Computed values

Within Boltzmann equation in r2SCAN, GaAlO3 (R32) is found to have a fraction of the phonon thermal conductivity carried by interband tunneling at 600 K (r2SCAN BTE) of 13.00 %, a ratio of κ_L in the most conductive direction to that in the least conductive at 600 K (Boltzmann transport, r²SCAN) of 1.12, a 600 K lattice thermal conductivity (LTC) in the lowest-κ direction from r2SCAN Boltzmann transport calculations of 6.56 W/m-K, a ⟨Γ/ω⟩ (phonon BTE, r2SCAN, 600 K) of 3.00 % and a κ_l,avg at T = 600 K (r²SCAN) of 6.8 W/m-K.